Calculated properties

LAK predicts that In3Ga2Sb3Te3 (No. 25) (remark: doubtful: it includes the strain energy of another functional's geometry) has a formation energy from the elements of -0.36 eV/atom.

DFT-LDA gives AgCuZnSiTe3Se (P1) a formation energy from the elements of -0.16 eV/atom.

HSE predicts that RbKBaSnI6 (No. 146) has a formation energy from the elements of -1.48 eV/atom.

GGA-PBEsol predicts that Ta4WRu3 (No. 123) has a formation energy from the elements of -0.27 eV/atom.

GGA-PBEsol gives Hf4Pt4Zn3Hg (No. 2) a formation energy from the elements of -0.79 eV/atom.

HSE predicts that Na2Sb2STe2Se (No. 1) has a formation energy from the elements of -0.59 eV/atom.

GGA-PBEsol gives Cr4Mg (I4/m) a formation energy from the elements of 0.35 eV/atom.

HSE gives Zr5MoC2N4 (No. 187) (remark: doubtful: it includes the strain energy of another functional's geometry) a formation energy from the elements of -1.15 eV/atom.